DFT results

1. CoNiCu2 (P-6m2, no. 187): MACE-MPA-0 (machine-learned potential) shear modulus (Hill average) 62.76 GPa, Young's modulus (Hill average) 166.0 GPa, elastic constant C11 271.7 GPa, elastic constant C12 149.0 GPa, elastic constant C13 73.59 GPa, elastic constant C33 277.8 GPa
2. RhPt6Au (P4/mmm): r2SCAN density of states within about 0.4 eV of the Fermi level 1.421 states/eV per atom